Simulation summary

compound	space group	system	functional	remark	highest zone-center phonon frequency [cm⁻¹]
PtRh4	I4/m	on the lattice of Rh4Ni	hybrid DFT (HSE06)	without LO-TO splitting	253